Ba3Mo2O8 in C2 / r2SCAN+U / largest atomic moment: 0.42 μB / magnetisation: 0.00 T / lead of parallel spins over the best other order: -1 meV per magnetic atom
AgCu4O5 in I4/m / r2SCAN+rVV10 / largest atomic moment: 0.52 μB / magnetisation: 0.00 T
AsIr4Mn5Na in P4/nmm / r2SCAN meta-GGA / largest atomic moment: 3.75 μB / magnetisation: 0.00 T / size of the spin polarisation at Fermi level: 0.00 % / lead of parallel spins over the best other order: -213 meV per magnetic atom
Co2TaSi in Fm-3m / r2SCAN meta-GGA / largest atomic moment: 1.41 μB / magnetisation: 0.68 T / size of the spin polarisation at Fermi level: 65 % / lead of parallel spins over the best other order: 7 meV per magnetic atom
Li2Ni3O2F4 in C2/m / r2SCAN+U / largest atomic moment: 1.73 μB / magnetisation: 0.00 T / lead of parallel spins over the best other order: -57 meV per magnetic atom
AlMn3Pt4 in P4/mmm / r2SCAN meta-GGA / largest atomic moment: 4.06 μB / magnetisation: 0.00 T / size of the spin polarisation at Fermi level: 0.00 % / lead of parallel spins over the best other order: -166 meV per magnetic atom
SbSnV3W13 in I4mm / r2SCAN meta-GGA / largest atomic moment: 0.98 μB / magnetisation: 0.00 T / size of the spin polarisation at Fermi level: 0.00 % / lead of parallel spins over the best other order: -6 meV per magnetic atom
As23BrSe23TcTe24 in P1 / r2SCAN+rVV10 / largest atomic moment: 1.37 μB / magnetisation: 0.02 T
CuOsO4 in Cmmm / HSE06 hybrid DFT / largest atomic moment: 0.74 μB / magnetisation: 0.00 T / lead of parallel spins over the best other order: -6 meV per magnetic atom
Mg13Mn14O42 in R-3 / r2SCAN+U / largest atomic moment: 2.62 μB / magnetisation: 0.69 T / size of the spin polarisation at Fermi level: 100 % / lead of parallel spins over the best other order: 10 meV per magnetic atom
A-site-ordered perovskite Cu3NaO12Ru4 / r2SCAN meta-GGA / largest atomic moment: 1.05 μB / magnetisation: 0.35 T / size of the spin polarisation at Fermi level: 100 %
Ca3V12SbO32 in Cm / HSE06 hybrid DFT (remark: the magnetic order is undecided) / largest atomic moment: 1.47 μB / magnetisation: 0.09 T / lead of parallel spins over the best other order: 0.0 meV per magnetic atom
InMgO2 in R-3m / r2SCAN+U / largest atomic moment: 0.19 μB / magnetisation: 0.00 T / size of the spin polarisation at Fermi level: 0.00 % / lead of parallel spins over the best other order: -6 meV per magnetic atom
tetracalcium aluminoferrite (Ca2FeAlO5) in Ima2 / r2SCAN+U / largest atomic moment: 3.71 μB / magnetisation: 0.00 T / lead of parallel spins over the best other order: -107.6 meV per magnetic atom
CoFe10Zn in P4/mmm / r2SCAN meta-GGA / largest atomic moment: 2.91 μB / magnetisation: 2.33 T / size of the spin polarisation at Fermi level: 52 % / lead of parallel spins over the best other order: 20 meV per magnetic atom
Au3C4Zr6 in P6_3/mmc / r2SCAN meta-GGA (remark: the magnetic order is undecided) / largest atomic moment: 0.07 μB